Calculations on MoTl3Cl5 [Cmme] with r2SCAN+U+rVV10 yield a net spin moment of 0.00 Bohr magnetons per atom.
Calculations on Li2ThSe3 [R-3] with rev-vdW-DF2 yield a net spin moment of 0.00 Bohr magnetons per atom.
Calculations on RbTiC2O6 [R-3m] with r2SCAN+rVV10 yield a net spin moment of 0.00 Bohr magnetons per atom.
Calculations on Ag3Sr2Si5 [P-4m2] with PBE yield a net spin moment of 0.00 Bohr magnetons per atom.
Calculations on FeMnNiO4 [Imma] with r2SCAN+rVV10 yield a net spin moment of 0.14 Bohr magnetons per atom.
With r2SCAN+rVV10, we obtain for Cu3KSe3 [Fmmm] a net spin moment of 0.00 Bohr magnetons per atom.
Calculations on CsLiCu2Se3 [P42/mmc] with r2SCAN yield a net spin moment of 0.00 Bohr magnetons per atom.
With r2SCAN+rVV10, we obtain for Cs4Au2O [Pmma] a net spin moment of 0.00 Bohr magnetons per atom.
With r2SCAN, we obtain for Na4SrSI4 [Pmmn] a net spin moment of 0.00 Bohr magnetons per atom.
Calculations on Cu3SnS4 [Pmn21] with PBE yield a net spin moment of 0.00 Bohr magnetons per atom.
Calculations on TcAs [Pnma] with r2SCAN yield a net spin moment of 0.00 Bohr magnetons per atom.
With r2SCAN, we obtain for RhAlSr2O6 [Fm-3m] a net spin moment of 0.00 Bohr magnetons per atom.
Calculations on MgGaSiN3 [Cc] with HSE06 yield a net spin moment of 0.00 Bohr magnetons per atom.
Calculations on Ni2Tl7F11 [Imm2] with r2SCAN+U yield a net spin moment of 0.00 Bohr magnetons per atom.
Calculations on parkerite-type Bi2Ni3S2 with r2SCAN+rVV10 yield a net spin moment of 0.00 Bohr magnetons per atom.
Calculations on Ni2BH [I4/mcm] with r2SCAN yield a net spin moment of 0.00 Bohr magnetons per atom.
With HSE06, we obtain for Ba2Pd3O4Cl2 [I4/mmm] a net spin moment of 0.00 Bohr magnetons per atom.
Calculations on Co3UB2 [P6/mmm] with PBE yield a net spin moment of 0.25 Bohr magnetons per atom.
With r2SCAN+rVV10, we obtain for CuK2Cl3F [Amm2] a net spin moment of 0.00 Bohr magnetons per atom.
With r2SCAN, we obtain for AuK5Sb2 [R-3m] a net spin moment of 0.00 Bohr magnetons per atom.
With r2SCAN, we obtain for benitoite-type ZrBaSi3O9 a net spin moment of 0.00 Bohr magnetons per atom.
With r2SCAN, we obtain for Os2AgNaO6 [P2/c] a net spin moment of 0.00 Bohr magnetons per atom.
Calculations on TiCr2NiO6 [R3] with r2SCAN+U yield a net spin moment of 0.40 Bohr magnetons per atom.
Calculations on GaCaLiN2 [P2_1/c] with r2SCAN+rVV10 yield a net spin moment of 0.00 Bohr magnetons per atom.